Crystal  Space group  System  Functional  Remark  Substitution energy E_sub [eV]
tetragonal Nb2Ti  No. 139  tantalum on the titanium site, 1 in 9  optB86b-vdW  doubtful: it includes the strain energy of another functional's geometry  -0.11
BaSc2S3  P-3m1  Ta substituting for Sc, 1 in 8  optB88-vdW  -  3.34
Li4TeO5  P-1  Pb substituting for Li (site 2 of 5), 1 in 16  HSE06 hybrid DFT  -  5.83
cubic AuHoNi4  No. 216  lutetium on the holmium site, 1 in 4  r2SCAN meta-GGA  doubtful: the cells may be in different spin or electronic states, so their differences needn't come from the stated change  1.68